{"compound": "triclinic InVO₄ (indium vanadium oxide)", "space_group": "P-1", "method": "r²SCAN", "total magnetic moment per atom [μ_B/atom]": 0.00}
{"compound": "triclinic LuBi₈In₇O₂₄ (lutetium bismuth indium oxide)", "space_group": "P1", "method": "r²SCANh", "total magnetic moment per atom [μ_B/atom]": 0.00}
{"compound": "triclinic Ba₇Sr₈Mg(O₂)₁₆", "space_group": "P1", "method": "r²SCAN0", "total magnetic moment per atom [μ_B/atom]": 0.00}
{"compound": "orthorhombic Lu₇Ru₂S₂ (lutetium ruthenium sulfide)", "space_group": "Imm2", "method": "r²SCAN", "remark": "the magnetic order is undecided", "total magnetic moment per atom [μ_B/atom]": 0.07}
{"compound": "TlSe-type In₀.₅Ga₀.₅Te", "method": "r²SCAN+rVV10", "total magnetic moment per atom [μ_B/atom]": 0.00}
{"compound": "cubic intermetallic TiRh₂Cu", "space_group": "Fm-3m", "method": "r²SCAN+rVV10", "total magnetic moment per atom [μ_B/atom]": 0.00}
{"compound": "monoclinic AgBiMo₂O₈ (silver bismuth molybdenum oxide)", "space_group": "C2/m", "method": "r²SCAN+rVV10", "total magnetic moment per atom [μ_B/atom]": 0.00}
{"compound": "cubic intermetallic TiMnIr₂", "space_group": "Fm-3m", "method": "r²SCAN", "total magnetic moment per atom [μ_B/atom]": 1.23}
{"compound": "La2Au2O5(OH)", "space_group": "P1", "method": "r²SCAN", "total magnetic moment per atom [μ_B/atom]": 0.00}
{"compound": "orthorhombic SrLaAuSi₃ (strontium lanthanum gold silicide)", "space_group": "Fmmm", "method": "r²SCAN", "total magnetic moment per atom [μ_B/atom]": 0.00}
{"compound": "monoclinic V₃Te₄ (vanadium telluride)", "space_group": "C2/m", "method": "r²SCAN", "remark": "the magnetic order is undecided", "total magnetic moment per atom [μ_B/atom]": 1.00}
{"compound": "rhombohedral LuZnFeO₄ (lutetium zinc iron oxide)", "space_group": "R3m", "method": "HSE06", "total magnetic moment per atom [μ_B/atom]": 0.00}
{"compound": "SrCuSb2", "space_group": "Pnma", "method": "r²SCAN", "total magnetic moment per atom [μ_B/atom]": 0.00}
{"compound": "orthorhombic intermetallic Sr₃NiZn₂", "space_group": "Pnma", "method": "r²SCAN", "remark": "the magnetic order is undecided", "total magnetic moment per atom [μ_B/atom]": 0.04}
{"compound": "orthorhombic DyVO₃ (dysprosium vanadium oxide)", "space_group": "Pnma", "method": "r²SCAN", "remark": "4f moments left out; the magnetic order is undecided", "total magnetic moment per atom [μ_B/atom]": 0.40}
{"compound": "antiperovskite Y₃InC", "method": "r²SCAN", "total magnetic moment per atom [μ_B/atom]": 0.00}
{"compound": "triclinic CsSb₂Se₄", "space_group": "P-1", "method": "r²SCAN+rVV10", "total magnetic moment per atom [μ_B/atom]": 0.00}
{"compound": "hexagonal intermetallic Sc₅Sn₃", "space_group": "P6₃/mcm", "method": "r²SCAN+rVV10", "total magnetic moment per atom [μ_B/atom]": 0.00}
{"compound": "cubic EuMn₇O₁₂ (europium manganese oxide)", "space_group": "Im-3", "method": "r²SCAN", "remark": "the magnetic order is undecided", "total magnetic moment per atom [μ_B/atom]": 1.04}
{"compound": "orthorhombic Sc₇Hf₁₆VN₁₆ (scandium hafnium vanadium nitride)", "space_group": "Fmmm", "method": "r²SCAN", "remark": "the magnetic order is undecided", "total magnetic moment per atom [μ_B/atom]": 0.00}
{"compound": "alpha-AgVO₃", "method": "r²SCAN", "total magnetic moment per atom [μ_B/atom]": 0.00}
{"compound": "monoclinic Ag₂ZnSnTeS₃", "space_group": "Cm", "method": "r²SCAN+rVV10", "total magnetic moment per atom [μ_B/atom]": 0.00}
{"compound": "orthorhombic Mn₄SiP", "space_group": "Pnma", "method": "r²SCAN", "total magnetic moment per atom [μ_B/atom]": 1.86}
{"compound": "monoclinic Ga₈Te₁₂S₃", "space_group": "C2/c", "method": "r²SCAN+rVV10", "total magnetic moment per atom [μ_B/atom]": 0.00}
{"compound": "cubic Mg₆TiO₈ (magnesium titanium oxide)", "space_group": "Fm-3m", "method": "HSE06", "total magnetic moment per atom [μ_B/atom]": 0.00}
{"compound": "orthorhombic Co₂CuSnGe (cobalt copper tin germanide)", "space_group": "Pmma", "method": "GGA-PBEsol", "remark": "the magnetic order is undecided", "total magnetic moment per atom [μ_B/atom]": 0.12}
{"compound": "orthorhombic TiPdGe (titanium palladium germanide)", "space_group": "Pnma", "method": "r²SCAN", "total magnetic moment per atom [μ_B/atom]": 0.00}
{"compound": "monoclinic Sc₆Sb₅Te", "space_group": "C2/m", "method": "r²SCAN+rVV10", "total magnetic moment per atom [μ_B/atom]": 0.00}
{"compound": "monoclinic Na₃GdI₂Br₄", "space_group": "P2₁/c", "method": "r²SCAN", "remark": "the magnetic order is undecided", "total magnetic moment per atom [μ_B/atom]": 0.70}
{"compound": "tetragonal Al₂SiSe", "space_group": "I-42d", "method": "r²SCAN", "total magnetic moment per atom [μ_B/atom]": 0.00}
{"compound": "triclinic ScCr₈Ti₇F₄₈ (scandium chromium titanium fluoride)", "space_group": "P-1", "method": "r²SCAN+U", "remark": "the magnetic order is undecided", "total magnetic moment per atom [μ_B/atom]": 0.08}
{"compound": "hexagonal intermetallic Cd₇Ga", "space_group": "P-6m2", "method": "r²SCAN", "total magnetic moment per atom [μ_B/atom]": 0.00}